Calculated properties

[r2SCAN with HSE06 band edges] Ag/Ge (001) metal-semiconductor junction: electron barrier = 0.70 eV, hole barrier = -0.05 eV [experiment: Ag on Ge: Schottky barrier for electrons 0.54 eV (300 K)]
[r2SCAN with HSE06 band edges] Ni3Si/Si (110) metal-semiconductor junction (remark: this method failed its lab check): electron barrier = 0.48 eV, hole barrier = 0.64 eV
[r2SCAN+rVV10] cubic HfO2 (111)/cubic ZrO2 (111) stack: work of separation = 2.68 J/m², shortest distance across = 2.17 Å, interface dipole = 0.21 eV
[r2SCAN+rVV10] P-6m2 TaN(10-10) on Fdd2 PtF4(100): shortest distance across = 2.13 Å, interface dipole = -3.98 eV
[dielectric-dependent PBE0] amorphous Y0.7Ga0.3O1.5 on GaN (remark: a learned potential made the glass): calculated insulator gap = 5.532 eV
[r2SCAN+rVV10] ZrH2 (101)/FeS2 (100) stack: shortest distance across = 1.73 Å, interface dipole = -0.78 eV
[r2SCAN+rVV10 with dielectric-dependent hybrid r2SCAN band edges] AgGaTe2 (101)/AgAlTe2 (101) junction, coincidence cell 2 (remark: not checked against measurements): valence offset (film less substrate) = 0.33 eV, conduction offset (film less substrate) = -0.80 eV
[r2SCAN+rVV10] SrHCl (001)/Cu3VSe4 (100) stack: shortest distance across = 2.38 Å